At the HSE03 level, the (1 1 0) face of monoclinic In₃Se₄ [C2/m, monoclinic] (11.4 Å film) (remark: doubtful: it includes the strain energy of another functional's geometry) shows a surface energy per unit area of 0.16 J/m2.
At the HISS+SOC level, the (100) surface of Rb3Cd2Cl7 [I4/mmm] (7.8 Å film) (remark: doubtful: it includes the strain energy of another functional's geometry) shows a surface energy per unit area of 0.17 J/m2.
At the HISS+SOC level, the (1 0 0) face of tetragonal GaPd₂MgSr [I4̄m2, tetragonal] (4.2 Å film) (remark: doubtful: it includes the strain energy of another functional's geometry) shows a surface energy per unit area of 0.84 J/m2.
According to r2SCAN+rVV10, the (10-10) surface of Nb2CuAl3 [P63/mmc] (13.3 Å film) has a surface energy per unit area of 2.48 J/m2.
According to MS-B86bl, the (1 0 0) face of orthorhombic BiNa₂Fr [Pmmn, orthorhombic] (8.2 Å film) (remark: doubtful: it includes the strain energy of another functional's geometry) has a surface energy per unit area of 0.28 J/m2.
At the r2SCAN level, the (0 0 1) face of monoclinic Ni₄Pt₃Co₂ [C2/m, monoclinic] (11.1 Å film) shows a surface energy per unit area of 2.30 J/m2.
According to PET-OMat-S (machine-learned potential), the (1 1 1) face of cubic Zn₂Ni₆N [Fm3̄m, cubic] (12.5 Å film) has a surface energy per unit area of 1.67 J/m2.
According to r2SCAN+D3(BJ)-ATM, the (0 0 1) face of orthorhombic InSc₂N [Cmcm, orthorhombic] (4.5 Å film) has a surface energy per unit area of 1.27 J/m2.
At the PET-OMat-S (machine-learned potential) level, the (100) surface of VNbO4 [Cmm2] (13.1 Å film) shows a surface energy per unit area of 1.12 J/m2.
According to PET-OMat-S (machine-learned potential), the (0 0 1) face of orthorhombic Ti₃Sc [Pmmn, orthorhombic] (5.2 Å film) has a surface energy per unit area of 1.31 J/m2.
At the HSE06 level, the (0 1 0) face of orthorhombic PdMn₂Sc₃Ge₃ [Amm2, orthorhombic] (16.9 Å film) (remark: not the ground state; doubtful: it includes the strain energy of another functional's geometry) shows a surface energy per unit area of 1.67 J/m2.
At the PBEsol level, the (112̄0) face of kotulskite (palladium monotelluride) [P6₃/mmc, hexagonal] (10.4 Å film) shows a surface energy per unit area of 0.66 J/m2.
According to HISS, the (0 0 1) face of orthorhombic In₂RhLa [Cmcm, orthorhombic] (4.0 Å film) (remark: doubtful: it includes the strain energy of another functional's geometry) has a surface energy per unit area of 1.34 J/m2.
At the rev-vdW-DF2 level, the (112̄0) face of trigonal MgCa₂O₃ [P3̄m1, trigonal] (9.7 Å film) (remark: doubtful: it includes the strain energy of another functional's geometry) shows a surface energy per unit area of 1.66 J/m2.
At the HSE06 level, the (101̄0) face of hexagonal RuTa₂N₃ [P6̄2m, hexagonal] (8.9 Å film) (remark: doubtful: it includes the strain energy of another functional's geometry) shows a surface energy per unit area of 3.30 J/m2.
At the PBEsol level, the (10-10) surface of Mg3Pt2PdGa3 [P-62m] (18.1 Å film) shows a surface energy per unit area of 1.34 J/m2.
At the HSE06 level, the (1 0 0) face of orthorhombic Zn₅Au₂Ca [Immm, orthorhombic] (9.5 Å film) (remark: doubtful: it includes the strain energy of another functional's geometry) shows a surface energy per unit area of 0.88 J/m2.
According to r2SCAN, the (001) surface of Cd2CuP2O8 [P-1] (19.5 Å film) has a surface energy per unit area of 0.45 J/m2.
According to HSE06, the (1 0 0) face of monoclinic ordered AlP₀.₄As₀.₆ [C2, monoclinic] (8.8 Å film) has a surface energy per unit area of 1.62 J/m2.
At the HISS+SOC level, the (1 0 0) face of orthorhombic BiIrS [Pca2₁, orthorhombic] (12.3 Å film) (remark: doubtful: it includes the strain energy of another functional's geometry) shows a surface energy per unit area of 1.08 J/m2.
According to r2SCAN, the (0 1 0) face of orthorhombic TlI₃ (thallium triiodide) [Pnma, orthorhombic] (12.4 Å film) has a surface energy per unit area of 0.07 J/m2.
At the PET-OMAD-S (machine-learned potential) level, the (1 1 0) face of orthorhombic ordered SrPtGa₀.₅Al₀.₅ [Ibam, orthorhombic] (11.4 Å film) shows a surface energy per unit area of 0.80 J/m2.
According to SevenNet-l3i5 (machine-learned potential), the (010) surface of Ti6O [Cmmm] (4.1 Å film) has a surface energy per unit area of 1.53 J/m2.
According to HSE06, the (101̄1) face of rhombohedral In₂Ni₂Mg₃ [R3̄m, rhombohedral] (11.5 Å film) (remark: doubtful: it includes the strain energy of another functional's geometry) has a surface energy per unit area of 0.96 J/m2.
At the HSE06 level, the (1 1 0) face of cubic CaLi₂Ge [Fm3̄m, cubic] (9.3 Å film) (remark: doubtful: it includes the strain energy of another functional's geometry) shows a surface energy per unit area of 0.73 J/m2.
According to PET-MAD-S 1.6 (machine-learned potential), the (101̄0) face of rhombohedral AlZn₃Y₄ [R3̄m, rhombohedral] (5.8 Å film) has a surface energy per unit area of 1.26 J/m2.
At the r2SCAN level, the (0 0 1) face of monoclinic ordered W₀.₆Mo₀.₄Ge₀.₄Si₁.₆ [C2/m, monoclinic] (11.4 Å film) shows a surface energy per unit area of 2.33 J/m2.
At the PET-OMat-S (machine-learned potential) level, the (1 0 0) face of tetragonal AgCl (silver chloride) [P4₂/mnm, tetragonal] (10.6 Å film) shows a surface energy per unit area of 0.06 J/m2.
According to HSEsol, the (112̄0) face of rhombohedral VB₃ [R3̄m, rhombohedral] (5.8 Å film) (remark: doubtful: it includes the strain energy of another functional's geometry) has a surface energy per unit area of 3.69 J/m2.
At the r2SCAN level, the (110) surface of Ti2MoAu [Fm-3m] (11.1 Å film) shows a surface energy per unit area of 2.08 J/m2.
At the PBEsol level, the (1 0 0) face of tetragonal CoMn₃ [I4/mmm, tetragonal] (3.5 Å film) shows a surface energy per unit area of 3.36 J/m2.
According to SCAN+rVV10, the (110) surface of LiAlO2 [I41/amd] (6.9 Å film) (remark: doubtful: it includes the strain energy of another functional's geometry) has a surface energy per unit area of 2.45 J/m2.